Computed values

At the r²SCAN level, CaAgCu₄ (space group I-4m2) shows a calculated band gap of 0.0 eV.